Q: What does DFT (r2SCAN) give for pyroxene-type BiGaO₃?
A: The net moment is 0.00 μB/atom.

Task: estimate the DFT (r2SCAN) result for Zr₆TcSn₂ (P6̄2m, No. 189).
Answer: net moment 0.00 μB/atom

Q: What does r2SCAN+U give for V₃SiO₆ (P1̄, No. 2)?
A: The net moment is 0.00 μB/atom.

Q: What does DFT (r2SCAN) give for KGeOsO₅ (C2/c, No. 15)?
A: The net moment is 0.38 μB/atom.